Computed values

We ran r²SCAN ΔSCF on r²SCAN+rVV10 geometries on an F atom (bonded to C, and to Hf of the surface) of intact adsorbed CHF3 on non-crystalline HfO2 carrying 6.7 fluorine atoms per nm² of surface (surface coverage 0.84 nm⁻²) (remark: not checked against measurements; one small patch, and a learned potential made the glass; the surface is metastable, as it has a lower form) and found that its F 1s binding energy minus that of F bonded to C in gaseous CHF3 is -0.29 eV, its initial-state contribution to the F 1s core-level shift relative to F bonded to C in gas-phase CHF3 is 1.49 eV and its F 1s BE shift due to final-state effects, referenced to F bound to C in CHF3 vapor is -1.78 eV.

We ran TASK on an N vacancy near the interface of Si3N4 on polar GaN surfaces (2.2 Å deep in a-Si3N4 on N-face GaN (000-1), interface 2, 3 Si neighbours) (remark: one site in one model; one charge is only metastable; the same calculation in HSE06 missed its lab check) and found that its (0/-1) charge transition level above the VBM of GaN is 3.78 eV.

We ran harmonic transition-state theory on r²SCAN+rVV10//rev-vdW-DF2 on the reaction N2H4* → 2 NH2* on Ru(0001) precovered with 2.9 tmm per nm² (1.02 nm² cell, tmm: trimethylenemethane) (remark: the same calculation in rev-vdW-DF2 missed its lab check on clean surfaces' barriers) and found that its log10 of the rate constant of the forward reaction in s⁻¹ at 200 °C is 9.1, its log10 of the rate constant of the forward reaction in s⁻¹ at 300 °C is 9.9, its log10 of the rate constant of the forward reaction in s⁻¹ at 400 °C is 10.4 and its log10(k_rev/s⁻¹) at 300 °C, per site at unit coverages is -7.8.

We ran r²SCAN+rVV10 on the reaction Si-O + NH3 → Si-NH2 + H-O of one molecule with one Si-O bond in vitreous TiSi2O6 (at one 1.61 Å bond picked for a low product, with the attacked Si bonded to 4 O, and the leaving O to 1 Si and 1 Ti at an angle of 159° to the bond, in the product) (remark: a learned potential made the glass; other bonds change too) and found that its Si···O separation of the attacked centre and the leaving atom is 3.39 Å, its separation between the Si under attack and the incoming molecule's N is 1.74 Å, its interatomic distance between the reacting molecule's N and the migrating H is 2.52 Å and its r(leaving O···transferred H) is 0.98 Å.

We ran PBEsol ΔSCF on r²SCAN+rVV10 geometries on a Si atom (in Cl3Si; bonded to 3 Cl, and to Ge of the surface) of the adsorbed product of the step SiCl3* → SiCl2* + Cl* (earlier: Si2Cl6 dissociates at its bond to SiCl3; SiCl3 = trichlorosilyl) on clean Ge(100)-p(2×2) with buckled dimers (surface coverage 0.78 nm⁻²) (remark: not checked against measurements; the product may have lower forms) and found that its Si 2p3/2 core-level shift (CLS) from the line of Si with bonds to 3 Cl and to Si in gas-phase Si2Cl6 is -2.22 eV.

When the reaction cyclo[CH(CH2CH3)CH2CH2CH2CH2]* → cyclo[C(CH2CH3)CH2CH2CH2CH2]* + H* on Al/Ru-terminated RuAl(110) is calculated with RPBE//rev-vdW-DF2 (remark: not checked against measurements), the energy of reaction with all species adsorbed separately is 0.48 eV.

We ran PBE0-D3(BJ)/SMD//B3LYP-D4 on Si(OSiH3)(OH)2–OSiH3 + H3O⁺(aq) (Si–O acid hydrolysis, SiO2 cluster model) (plus 6 explicit H2O, etchant conc. 1 M, proceeding associatively) (remark: this method missed its lab check; the change with temperature is unreliable; probably too high, as the hydronium must stay beside the bond) and found that its log10 of the Eyring rate constant per bond (s⁻¹) at 80 °C and 1 M etchant is -1.0 and its log10 of the Eyring rate constant per bond (s⁻¹) at 160 °C and 1 M etchant is -0.5.

We ran r²SCAN+rVV10 with HSE06 band edges on Cu on Al's site in AlSb in F-43m (remark: this method missed its lab check on levels) and found that its E_ZPL (electron capture, initial charge -1) is 0.91 eV, its Franck–Condon shift for electron capture at charge -1 is 0.10 eV and its luminescence band width at room temperature for capture of an electron by the defect with charge -1 is 0.17 eV.

We ran r²SCAN+rVV10 on the reaction Ge-Se + HF → Ge-F + H-Se of one molecule with one Ge-Se bond in vitreous GeSe2 (after reaction at a typical 2.37 Å bond between the Ge under attack (4 Se neighbors) and the leaving Se (2 Ge neighbors, bond angle 98°)) (remark: a learned potential made the glass) and found that its QTAIM charge of the attacked Ge center is 1.36 e, its leaving Se Bader charge is -0.11 e, its partial charge (Bader) on the molecule's F is -0.73 e and its Bader effective charge of the H atom that undergoes transfer is -0.04 e.

When initially bare 4H-SiC(11-20), after adsorbing 22.4 O per nm² (1.07 nm² cell) is calculated with HSE06//r²SCAN+rVV10 (remark: a lower structure may exist; a rebuilt layer, which a real surface needn't reach; r2SCAN+rVV10 missed its lab check on level shifts), the E_vac(modified) − E_vac(unmodified), each relative to the potential deep in the slab is 1.65 eV.

When perovskite CaTiO3 with 2 substitutional Bi_Ca and 1 V_Ca in 8 formula units (unstressed, most stable arrangement identified, Pm space group, pseudo-cubic notation with a ≤ b ≤ c) is calculated with r²SCAN+rVV10 (remark: not checked against measurements; the perovskite cell's tilts and polarity may come from its cation order; the cell is polar, so this may be a frozen ferroelectric's response; includes local shifts around the defects), the P_ion (formal charges) is 18.1 μC/cm2.

When an ordered monolayer of the phosphonic acid C18H39O3P (R-PO(OH)2 → RPO3H* + H*, R = octadecyl, H* on a surface anion) on rutile GeO2, clean (110) surface (Γ = 3.74 molecules nm⁻², 2/cell) is calculated with rev-vdW-DF2 (remark: sensitive to the slab's thickness; protons moved, so the layer isn't quite the equation's product), the number of gauche defects in the tails is 0 per cell, the average number of molecule–surface bonds is 1.5 per molecule and the mean bond length between adsorbate O and surface Ge is 2.01 Å.